{"compound": "CsTe₂O₆", "space_group": "#166", "method": "r2SCAN", "share of the lattice thermal conductivity that is tunnelling between modes in r2SCAN at 300 K [%]": 15, "ratio of the best direction's lattice thermal conductivity to the worst's at 300 K by the Boltzmann equation in r2SCAN": 1.03, "lattice thermal conductivity in its worst direction at 300 K by the Boltzmann equation in r2SCAN [W/(m K)]": 2.50, "mean width of the phonons, as a share of their frequency, in r2SCAN at 300 K [%]": 2.5, "lattice thermal conductivity in its best direction at 300 K by the Boltzmann equation in r2SCAN [W/(m K)]": 2.58, "free path beyond which half of the heat is carried at 300 K by the Boltzmann equation in r2SCAN [nm]": 11.5}